Task: estimate the MACE-MPA-0 (machine-learned potential) result for tetragonal HfCo2NiGe2 (No. 115).
Answer: average volume per atom 14.1 Å3/atom

Task: estimate the MACE-MPA-0 (machine-learned potential) result for tetragonal Hg5Cu3 (No. 123) (remark: doubtful: the cell is unstable against strain in DFT).
Answer: elastic stiffness c11 75.55 GPa, elastic stiffness c12 60.23 GPa, elastic stiffness c13 51.59 GPa, elastic stiffness c33 65.22 GPa and elastic stiffness c44 -17.31 GPa

Task: estimate the GGA-PBEsol result for monoclinic BaLaNiAsO6 (No. 8).
Answer: average electron effective mass 2.40 m₀

Q: What does HSE give for LaAlTiO5 (C2/c)?
A: The average electron effective mass is 3.27 m₀.

Task: estimate the TASK result for MnN2O2 (P-3m1).
Answer: maximum atom-resolved spin moment 3.265 μB

Q: What does HSE give for Ca2PdCuP2 (P-6m2) (remark: doubtful: it includes the strain energy of another functional's geometry)?
A: The heat of formation is -1.03 eV/atom.

Q: What does r²SCAN give for Hg5ZnS2Te4 (P3m1) (+2% uniaxial strain along [1-100])?
A: The length of lattice vector a is 4.504 Å, the length of lattice vector c is 21.70 Å, the volumetric mass density is 7.264 g/cm³, the mean nearest-neighbor separation is 2.648 Å, the shortest center-to-vertex distance in the Hg coordination polyhedron is 2.545 Å and the distance from mercury to the furthest atom in its first coordination sphere is 2.832 Å.

Q: What does HSE give for orthorhombic Li3AuI4 (No. 38) (using the Li3AgI4 cell parameters)?
A: The mean nearest-neighbor separation is 2.788 Å and the average nearest-neighbor distance at the 4-coordinate Au site is 2.822 Å.

Task: estimate the SCAN result for SrRuFeP2 (I-4m2).
Answer: average volume per atom 17.3 Å3/atom

Q: What does MACE-MPA-0 (machine-learned potential) give for tetragonal AgAlPbO4 (No. 82)?
A: The elastic stiffness c44 is 16.16 GPa, the Poisson's ratio (Voigt–Reuss–Hill average) is 0.347, the polycrystalline longitudinal elastic wave velocity v_l is 3.201 km/s, the transverse sound velocity v_t of the polycrystalline aggregate is 1.549 km/s and the Debye temperature from elastic wave velocities is 200.2 K.

Task: estimate the GGA-PBEsol result for orthorhombic AlWTiHf2N5 (No. 44) (+1% strain applied along the [010] axis).
Answer: average volume per atom 10.2 Å3/atom

Q: What does GGA-PBEsol give for orthorhombic MnCoBi3 (No. 65)?
A: The distance from cobalt to the furthest atom in its first coordination sphere is 2.721 Å.

Q: What does GGA-PBEsol give for tetragonal V5CoSi2 (No. 115)?
A: The lowest zone-centre optic mode frequency (negative when imaginary) is 197.2 cm⁻¹.

Q: What does sX-LDA give for orthorhombic Ba2Sr2Se3Te (No. 47) (under biaxial strain of +1% in the (001) plane)?
A: The theoretical E_g is 2.25 eV.

Task: estimate the WC result for monoclinic NaHgSe (No. 12) (remark: doubtful: it includes the strain energy of another functional's geometry).
Answer: heat of formation -0.55 eV/atom

Task: estimate the PBEsol+DMFT result for orthorhombic ordered MoS0.5Se1.5 (No. 31).
Answer: long-time d-shell moment in the paramagnet (maximum over sites) 0.000 μB, largest instantaneous d-shell magnetic moment 1.732 μB and mass enhancement m*/m 1.060

Q: What does GGA-PBEsol give for cubic Mn4Ir3PtSn4 (No. 215) (tetrahedral spin order)?
A: The net spin moment is 0.00 Bohr magnetons per atom.

Task: estimate the r²SCAN result for tetragonal Hf2Ti2MoIr3 (No. 119).
Answer: length of lattice vector a 4.536 Å, length of lattice vector c 12.60 Å, volumetric mass density 14.41 g/cm³, mean nearest-neighbor separation 2.757 Å, shortest center-to-vertex distance in the Ti coordination polyhedron 2.756 Å and distance from titanium to the furthest atom in its first coordination sphere 3.208 Å

Q: What does GGA-PBEsol give for cubic PuAl3 (No. 221) ((001) biaxial strain, ε_∥ = +4.5%, ε_⊥ = 0) (remark: doubtful: the result may have an error that comes from the set-up or the analysis)?
A: The maximum atom-resolved spin moment is 4.943 μB.

Task: estimate the r²SCAN result for rhombohedral GeSn3S7Se (No. 160).
Answer: average electron effective mass 0.45 m₀

Task: estimate the HSEsol result for cubic Fe5Al3 (No. 229) (under biaxial strain of +2% in the (001) plane).
Answer: net spin moment 1.61 Bohr magnetons per atom

Q: What does GGA-PBEsol give for triclinic Ag2AlGaSSe3 (No. 1)?
A: The shear modulus (VRH average) is 17.47 GPa, the E_VRH is 46.85 GPa, the Poisson's ratio (Voigt–Reuss–Hill average) is 0.341, the polycrystalline longitudinal elastic wave velocity v_l is 3.728 km/s and the transverse sound velocity v_t of the polycrystalline aggregate is 1.833 km/s.

Q: What does DFT-LDA give for orthorhombic Al4N2AsSb (No. 25) (under biaxial strain of +2% in the (100) plane)?
A: The DOS within ~0.2 eV of E_F is 0.225 states/eV per atom.

Q: What does MACE-MPA-0 (machine-learned potential) give for monoclinic WAu2Ni2 (No. 12)?
A: The average volume per atom is 14.6 Å3/atom.